crystal & space group & system & method & remark & result \\
\hline
In$_{2}$S$_{2}$BrI & Pmm2 & - & r2SCAN+D3(BJ) & - & mass per unit volume 4.840 g/cc; average nearest-neighbor distance ⟨d$_{NN}$⟩ 2.669 angstrom; a-axis length 3.872 angstrom; lattice parameter b 5.289 angstrom; cell parameter along the c axis 8.386 angstrom; average distance from the In site to its 6 nearest neighbors 2.689 angstrom \\
AlLu$_{3}$C & Pm-3m & with the lattice vectors of Sc$_{3}$AlC & LDA & - & DOS within ~0.2 eV of E$_{F}$ 0.278 states/eV per atom \\
HgCd$_{3}$STe$_{3}$ & P3m1 & under uniaxial strain of -1.5% in the [11-20] direction, other dimensions fixed & PBEsol & - & lowest zone-center optical phonon frequency (negative if imaginary) 18.66 cm^-1 \\
Zn$_{5}$STe$_{4}$ & R3m & - & MACE-MPA-0 (machine-learned potential) & - & V/N 28.0 Å^3/atom \\
Pd$_{8}$B$_{3}$C & P422 & with the lattice vectors of Co$_{8}$B$_{3}$C & HISS & - & calculated band gap 0.00 eV \\
K2PtSe2 & Cmc21 & on the lattice of K2PtS2 & PBEsol & - & lowest zone-center optical phonon frequency (negative if imaginary) 21.02 cm^-1; mean clamped-ion dielectric constant 6.238; static refractive index n(0) averaged over directions 2.498 \\
CuAu$_{3}$ & Pm-3m & - & MACE-MPA-0 (machine-learned potential) & without LO-TO splitting & top zone-centre optical mode 147 cm^-1 \\
mercury(II) molybdate & C2/c & biaxial ε$_{∥}$ = -1.2%, (100) plane & PBEsol & - & energy difference ΔE with respect to the unstrained lattice 1.037 meV per atom; direction-averaged in-plane stress σ$_{ip}$ (positive for tension) -1.035 GPa \\